anatase-phase TiO2 with 1 Ti replaced by Y and 1 O replaced by F in a cell of 8 formula units (lowest arrangement found, stress-free, space group Cm, the ideal anatase cell's axes a ≤ b) was studied in DFT (LDA) (remark: the same calculation in r2SCAN+rVV10 missed its lab check; functionals give different space groups; the cell is polar, so this may be a frozen ferroelectric's response), where its soft-mode frequency (E ∥ a) equals 269 1/cm, its b-axis soft-mode frequency equals 51 1/cm, its soft-mode frequency along the c axis equals 356 1/cm, its soft-mode fraction of the ionic dielectric tensor component ε_ion,aa equals 0.38, its relative contribution of the soft mode to the lattice dielectric constant along b equals 0.21 and its soft-mode fraction of the ionic dielectric constant along c equals 0.23.